compound; case; theory; remark; result
bare rutile GeO2(110); ordered monolayer of the amine C8H19N (R-NH2 → RNH2*, R = octyl), 2.8 molecules per nm², 1 per cell; r2SCAN+rVV10 on rev-vdW-DF2 geometries; "this kind of calculation missed its lab check; sensitive to the slab's thickness; such changes were mostly too negative"; change in work function on coating (the step in the vacuum level, with no band bending) -2.84 eV
uncoated GaN(101̄0) substrate; ordered monolayer of the carboxylic acid C12H24O2 (R-COOH → RCOO* + H*, R = undecyl, H* on a surface anion), molecular coverage 4.06 nm⁻², 2 per periodic cell; BEEF-vdW on rev-vdW-DF2 geometries; "this kind of calculation missed its lab check; such changes were mostly too negative"; change in work function on coating (the step in the vacuum level, with no band bending) -0.71 eV
(101̄0) face of bare ruthenium; ordered monolayer of the phosphonic acid C12H27O3P (R-PO(OH)2 → RPO3H* + ½ H2, R = dodecyl), molecular coverage 3.49 nm⁻², 2 per periodic cell; BEEF-vdW on rev-vdW-DF2 geometries; "this kind of calculation missed its lab check; such changes were mostly too negative"; change in work function on coating -1.10 eV
bare Pd(111); ordered monolayer of the amine C18H39N (R-NH2 → RNH2*, R = octadecyl), 4.36 molecules per nm², 2 per cell; BEEF-vdW on rev-vdW-DF2 geometries; "this kind of calculation missed its lab check; r2SCAN+rVV10's magnetism here may be an artefact; such changes were mostly too negative"; change in work function on coating -2.87 eV
uncoated RuO₂(110) substrate; ordered monolayer of the thiol C18H38S (R-SH → RS* + H*, R = octadecyl, H* on a surface anion), molecular coverage 2.55 nm⁻², 1 per periodic cell; BEEF-vdW on rev-vdW-DF2 geometries; "this kind of calculation missed its lab check; r2SCAN+rVV10's magnetism here may be an artefact; such changes were mostly too negative; without spin, though the layer may be magnetic"; change in work function on coating -0.67 eV
(111) face of bare gold; ordered monolayer of the thiol C11H24OS (R-SH → RS* + ½ H2, R = 11-hydroxyundecyl), molecular coverage 3.92 nm⁻², 2 per periodic cell; optB88-vdW on rev-vdW-DF2 geometries; "this kind of calculation missed its lab check; without the metal adatoms that real thiolates bind; such changes were mostly too negative; noisy by about 0.05 eV; without the herringbone reconstruction"; change in work function on coating -1.16 eV
(111) face of bare silver; ordered monolayer of the alkyne C20H38 (R-C≡CH → RCC* + ½ H2, R = octadecyl), molecular coverage 4.63 nm⁻², 1 per periodic cell; optB88-vdW on rev-vdW-DF2 geometries; "this kind of calculation missed its lab check; such changes were mostly too negative; noisy by about 0.05 eV"; change in work function on coating -1.56 eV
(110) face of bare niobium; ordered monolayer of the phosphonic acid C4H11O3P (R-PO(OH)2 → RPO3H* + ½ H2, R = butyl), molecular coverage 3.72 nm⁻², 2 per periodic cell; rev-vdW-DF2; "this kind of calculation missed its lab check; such changes were mostly too negative"; change in work function on coating -2.06 eV
bare W(110); ordered monolayer of the carboxylic acid C11H5F17O2 (R-COOH → RCOO* + ½ H2, R = 1H,1H,2H,2H-perfluorodecyl), 2.83 molecules per nm², 1 per cell; r2SCAN+rVV10 on rev-vdW-DF2 geometries; "this kind of calculation missed its lab check; such changes were mostly too negative; a carboxylate has bent over, and binds through its carbon too"; change in work function on coating 0.44 eV
bare AlN(10-10); ordered monolayer of the carboxylic acid C9H18O2 (R-COOH → RCOO* + H*, R = octyl, H* on a surface anion), 4.32 molecules per nm², 2 per cell; r2SCAN+rVV10 on rev-vdW-DF2 geometries; "this kind of calculation missed its lab check; such changes were mostly too negative"; change in work function on coating (the step in the vacuum level, with no band bending) -0.51 eV
bare tetragonal SrTiO3(001), TiO2-ended; ordered monolayer of the alcohol C10H5F17O (R-OH → RO* + H*, R = 1H,1H,2H,2H-perfluorodecyl, H* on a surface anion), molecular coverage 1.65 nm⁻², 1 per periodic cell; BEEF-vdW on rev-vdW-DF2 geometries; "this kind of calculation missed its lab check; such changes were mostly too negative"; change in work function on coating (the step in the vacuum level, with no band bending) 0.00 eV
bare rutile TiO₂(110); ordered monolayer of the amine C10H6F17N (R-NH2 → RNH2*, R = 1H,1H,2H,2H-perfluorodecyl), molecular coverage 2.61 nm⁻², 1 per periodic cell; optB88-vdW on rev-vdW-DF2 geometries; "this kind of calculation missed its lab check; sensitive to the slab's thickness; such changes were mostly too negative"; change in work function on coating (the step in the vacuum level, with no band bending) -0.65 eV
bare Ni(111); ordered monolayer of the thiol C6HF5S (R-SH → RS* + ½ H2, R = pentafluorophenyl), 3.21 molecules per nm², 2 per cell; BEEF-vdW on rev-vdW-DF2 geometries; "this kind of calculation missed its lab check; such changes were mostly too negative"; change in work function on coating 0.04 eV
uncoated RuAl(110) substrate; ordered monolayer of the thiol C2H6S (R-SH → RS* + ½ H2, R = ethyl), molecular coverage 3.19 nm⁻², 2 per periodic cell; BEEF-vdW on rev-vdW-DF2 geometries; "this kind of calculation missed its lab check; r2SCAN+rVV10's magnetism here may be an artefact; such changes were mostly too negative"; change in work function on coating -0.95 eV
hydroxylated rutile SnO2(110), with 4.7 terminal OH and 4.7 bridging OH per nm²; ordered monolayer of the aminosilane C16H37NSi (O-H* + R-SiMe2(NMe2) → O-SiMe2R* + HNMe2, R = dodecyl), molecular coverage 3.11 nm⁻², 2 per periodic cell; rev-vdW-DF2; "this kind of calculation missed its lab check; sensitive to the slab's thickness; such changes were mostly too negative"; change in work function on coating (the step in the vacuum level, with no band bending) -0.37 eV
(0001) face of bare titanium; ordered monolayer of the carboxylic acid C7H6O2 (R-COOH → RCOO* + ½ H2, R = phenyl), molecular coverage 3.85 nm⁻², 2 per periodic cell; r2SCAN+rVV10 on rev-vdW-DF2 geometries; "this kind of calculation missed its lab check; r2SCAN+rVV10's magnetism here may be an artefact; such changes were mostly too negative; a carboxylate has bent over, and binds through its carbon too; without spin, though the layer may be magnetic"; change in work function on coating -1.64 eV
α-quartz SiO2(0001) with 9.7 geminal silanols per nm²; ordered monolayer of the aminosilane C11H19NSi (O-H* + R-SiMe2(NMe2) → O-SiMe2R* + HNMe2, R = benzyl), 1.95 molecules per nm², 2 per cell; r2SCAN+rVV10 on rev-vdW-DF2 geometries; "this kind of calculation missed its lab check; such changes were mostly too negative"; change in work function on coating (the step in the vacuum level, with no band bending) -0.66 eV
bare hexagonal La2O3(0001); ordered monolayer of the phosphonic acid C6H7O3P (R-PO(OH)2 → RPO3H* + H*, R = phenyl, H* on a surface anion), 3.74 molecules per nm², 2 per cell; rev-vdW-DF2; "this kind of calculation missed its lab check; such changes were mostly too negative; protons moved, so the layer isn't quite the equation's product; includes a rearrangement of the surface"; change in work function on coating (the step in the vacuum level, with no band bending) -0.26 eV
(0001) face of bare cobalt; ordered monolayer of the phosphonic acid C18H39O3P (R-PO(OH)2 → RPO3* + H2, R = octadecyl), molecular coverage 3.81 nm⁻², 1 per periodic cell; rev-vdW-DF2; "this kind of calculation missed its lab check; such changes were mostly too negative"; change in work function on coating -0.83 eV
bare Rh(111); ordered monolayer of the thiol C12H23F3S (R-SH → RS* + ½ H2, R = 12,12,12-trifluorododecyl), 4.02 molecules per nm², 1 per cell; rev-vdW-DF2; "this kind of calculation missed its lab check; such changes were mostly too negative"; change in work function on coating -0.40 eV
(111) face of bare aluminum; ordered monolayer of the sulfonic acid C18H38O3S (R-SO3H → RSO3* + ½ H2, R = octadecyl), molecular coverage 4.84 nm⁻², 1 per periodic cell; optB88-vdW on rev-vdW-DF2 geometries; "this kind of calculation missed its lab check; such changes were mostly too negative; noisy by about 0.05 eV; a thicker slab binds a little more weakly"; change in work function on coating -1.89 eV
bare TiN(100); ordered monolayer of the carboxylic acid C13H23F3O2 (R-COOH → RCOO* + ½ H2, R = 12,12,12-trifluorododecyl), 4.48 molecules per nm², 2 per cell; optB88-vdW on rev-vdW-DF2 geometries; "this kind of calculation missed its lab check; such changes were mostly too negative; noisy by about 0.05 eV"; change in work function on coating 1.63 eV
(110) face of bare tantalum; ordered monolayer of the thiol C11H24S (R-SH → RS* + ½ H2, R = undecyl), molecular coverage 3.72 nm⁻², 2 per periodic cell; optB88-vdW on rev-vdW-DF2 geometries; "this kind of calculation missed its lab check; such changes were mostly too negative; noisy by about 0.05 eV"; change in work function on coating -2.05 eV
unmodified HfO₂(001) in the monoclinic phase; ordered monolayer of the carboxylic acid C12H25NO2 (R-COOH → RCOO* + H*, R = 11-aminoundecyl, H* on a surface anion), molecular coverage 3.79 nm⁻², 1 per periodic cell; r2SCAN+rVV10 on rev-vdW-DF2 geometries; "this kind of calculation missed its lab check; such changes were mostly too negative; the surface may rebuild to a lower form; includes a rearrangement of the surface"; change in work function on coating (the step in the vacuum level, with no band bending) -2.83 eV